DFT results

r2SCAN+D3(BJ) gives C6 N4 (P2_1/c) (under 1 GPa pressure) (remark: without LO-TO splitting) a highest zone-center phonon frequency of 2338 cm⁻¹.

SCAN+rVV10 predicts that Hf1 Pt1 Se6 Zr1 (P3m1) (strained +3.38% in shear between [11-20] and [1-100]) has a theoretical smallest direct gap of 0.958 eV.

DFT-PBEsol predicts that TaCrSiC3 (P3m1) (on the lattice of TaMoSiC3) has a density of states within about 0.2 eV of the Fermi level of 0.458 states/eV per atom, a spin polarisation near the Fermi level of 43.93 % and a largest spin moment on one atom of 1.505 μB.

MS-B86bl predicts that La1 Mg3 (Fm-3m) (remark: doubtful: the k-mesh, or the interpolation on it, may be too coarse) has a density of states within about 0.2 eV of the Fermi level of 0.463 states/eV per atom and a mean Fermi velocity of 6.136 10⁵ m/s.